Computed values

At the DFT (r2SCAN) level, BaYPd2In4 (Amm2) shows a ΔH_f of -0.66 eV atom⁻¹.

According to r2SCAN+rVV10, TlSbP2Se6 (P21) has an elastic constant C11 of 37.7 GPa, an elastic constant C12 of 15.7 GPa, an elastic constant C13 of 15.2 GPa, an elastic constant C22 of 24.1 GPa, an elastic constant C23 of 19.1 GPa and an elastic constant C33 of 33.2 GPa.

According to DFT (r2SCAN), A15 Ti3Au has a volume-normalised absorption cross-section of a small spherical particle in water over 400–700 nm of 18 μm²/μm³ and a volume-normalised absorption cross-section of a small spherical particle in water over 700–1350 nm of 2.8 μm²/μm³.

According to DFT (r2SCAN), Y2Co3Al9 (C2/c, monoclinic) has an occupation n_4d per Y atom of 2.5, an occupied Y 4d band center relative to the Fermi level of -2.26 eV, an occupation n_3d per Co atom of 8.1, an occupied Co 3d band center relative to the Fermi level of -1.43 eV, an occupation n_3p per Al atom of 2.2 and an occupied Al 3p band center relative to the Fermi level of -3.30 eV.

At the DFT (r2SCAN) level, CrNi7 (P-6m2, hexagonal) shows a ⟨ε_2^inter⟩ (800–2500 nm) of 63.

At the DFT (r2SCAN) level, CaNi2Al3 (P6/mmm) shows an electric field gradient V_zz at Ni of -1.57 ×10²¹ V/m², an EFG asymmetry parameter η at the Ni site of 0.08, an absolute value of eQV_zz/h at the nickel nucleus of 6.13 MHz and a position of the highest-frequency peak in the nickel NQR spectrum of 3.07 MHz.

According to DFT (r2SCAN), Zr3Ta (Pmmn, orthorhombic) has a shear modulus G of 39.6 GPa, an elastic modulus (E) of 106 GPa, a Poisson's ratio (μ) of 0.34, a crystallographic density D_x of 8.67 g/cc, a bulk modulus (K) of 109 GPa and an A^U of 0.94.

At the DFT (r2SCAN) level, Ba3ZnTe2O9 (P-3m1, trigonal) shows a Fermi-level density of states g(E_F) in the presence of SOC of 0.018 per eV per atom.

At the r2SCAN+rVV10 level, La8As3P3N (R-3m, rhombohedral) shows a NN La–N separation of 2.75 Å, a NN La–P separation of 2.98 Å and a NN La–As separation of 3.03 Å.

According to hybrid DFT (HSE06), Ba3PaZr2O9 (P-3m1, trigonal) has a calculated E_g of 1.02 eV.

At the r2SCAN+U level, CsCeIn2Cl6 (R3, rhombohedral) shows a calculated E_g of 2.15 eV.

According to DFT (r2SCAN), ScHf2CuAu2Zn3 (Amm2, orthorhombic) has an occupation n_5d per Au atom of 9.5, an occupied Au 5d band center relative to the Fermi level of -5.77 eV, an occupation n_3d per Zn atom of 9.9 and an occupied Zn 3d band center relative to the Fermi level of -7.27 eV.

At the DFT (r2SCAN) level, BaPtIn (P2_13, cubic) shows a reflectance (λ = 450 nm) of 38 %, a reflectance (λ = 550 nm) of 46 %, a reflectance (λ = 633 nm) of 39 % and a reflectance (λ = 650 nm) of 38 %.

According to r2SCAN+rVV10, C24H22CoN8O4S2 (P-1, triclinic) has a NN C–S separation of 1.63 Å and a NN Co–N separation of 2.06 Å.

At the r2SCAN+rVV10 level, C8H18Cd2Cl4N2O6 (P21/c) shows an occupation n_2p per N atom of 3.3, a centroid of the occupied N 2p PDOS (E_VBM = 0) of -7.24 eV, an occupation n_1s per H atom of 0.6, a centroid of the occupied H 1s PDOS (E_VBM = 0) of -5.88 eV, an occupation n_4d per Cd atom of 10 and a centroid of the occupied Cd 4d PDOS (E_VBM = 0) of -6.30 eV.

According to DFT (r2SCAN), CsRbAl2F8 (R-3, rhombohedral) has a ΔH_f of -3.54 eV atom⁻¹.

According to DFT (r2SCAN), Sc3Mg2Pt3 (P6_3/mcm, hexagonal) has an imaginary dielectric function ε_2 (interband only) at 0.5 eV of 59, an imaginary dielectric function ε_2 (interband only) at 0.75 eV of 60, an imaginary dielectric function ε_2 (interband only) at 1 eV of 43, an imaginary dielectric function ε_2 (interband only) at 1.25 eV of 37, an imaginary dielectric function ε_2 (interband only) at 1.5 eV of 27 and an imaginary dielectric function ε_2 (interband only) at 2 eV of 14.

According to DFT (r2SCAN), Ir6In5B2 (P-62m, hexagonal) has a reflectance (λ = 450 nm) of 42 %, a reflectance (λ = 550 nm) of 48 %, a reflectance (λ = 633 nm) of 47 % and a reflectance (λ = 650 nm) of 47 %.

According to DFT (r2SCAN), ScAuGa (P-62m, hexagonal) has a NN Au–Ga separation of 2.66 Å and a NN Sc–Au separation of 2.86 Å.

At the r2SCAN+rVV10 level, C4H5AgN4S2 (P-1) shows an elastic constant C11 of 24.6 GPa, an elastic constant C12 of 7.4 GPa, an elastic constant C13 of 12.1 GPa, an elastic constant C22 of 22.9 GPa, an elastic constant C23 of 6.9 GPa and an elastic constant C33 of 23.3 GPa.

At the DFT (r2SCAN) level, Y2Pd3AuAl4 (P-4m2, tetragonal) shows an electric field gradient V_zz at Y of 3.22 ×10²¹ V/m² and an EFG asymmetry parameter η at the Y site of 0.14.

At the DFT (r2SCAN) level, Ca2Mg2GeSi (P-6m2) shows an occupation n_4s per Ge atom of 1.7, an occupied Ge 4s band center relative to the Fermi level of -8.58 eV, an occupation n_4p per Ge atom of 4.5, an occupied Ge 4p band center relative to the Fermi level of -2.20 eV, an occupation n_3p per Si atom of 4.5 and an occupied Si 3p band center relative to the Fermi level of -2.20 eV.

According to DFT (r2SCAN), ScCoGa (P-62m, hexagonal) has a maximum spin moment within an atomic sphere of 1.15 μB.

According to r2SCAN+U+rVV10, Cu(C2SO4F3)2·4H2O (P-1, triclinic) has a copper site moment of 0.75 μB.

According to r2SCAN+SOC, CuNi5S8 (F-43m) has a μ₀M_spin of 0.06 T.

According to r2SCAN+U, Fr2CeF6 (P-3m1, trigonal) has an electric field gradient V_zz at Fr of -7.43 ×10²¹ V/m², an EFG asymmetry parameter η at the Fr site of 0.00, an electric field gradient V_zz at Ce of 12.3 ×10²¹ V/m², an EFG asymmetry parameter η at the Ce site of 0.00, an electric field gradient V_zz at F of 2.18 ×10²¹ V/m² and an EFG asymmetry parameter η at the F site of 0.20.

According to r2SCAN+U, Rb2LiCoO4 (Fddd) has a hole effective mass along the b axis of 3.7 m_0 and a hole effective mass along a of 16 m_0.

At the DFT (r2SCAN) level, Sr2GaO3Cl (P4/nmm) shows an occupation n_4s per Ga atom of 0.5, a centroid of the occupied Ga 4s PDOS (E_VBM = 0) of -5.92 eV, an occupation n_4p per Ga atom of 0.8, a centroid of the occupied Ga 4p PDOS (E_VBM = 0) of -3.46 eV, an occupation n_2p per O atom of 5.2 and a centroid of the occupied O 2p PDOS (E_VBM = 0) of -1.87 eV.

At the DFT (r2SCAN) level, Y8Rh5C12 (C2/m, monoclinic) shows a shear modulus G of 62.0 GPa, an elastic modulus (E) of 158 GPa, a Poisson's ratio (μ) of 0.27, a crystallographic density D_x of 6.22 g/cc, a bulk modulus (K) of 113 GPa and an A^U of 0.52.

At the DFT (r2SCAN) level, La4Sn5Si2 (P2/m, monoclinic) shows an elastic constant C46 of 5.7 GPa.

According to DFT (r2SCAN), MgAgInSn (Cm, monoclinic) has a calculated E_g of 0.00 eV.

According to r2SCAN+rVV10, InVSe2 (Cm) has a centroid of the occupied Se 4p PDOS (E_VBM = 0) of -3.33 eV.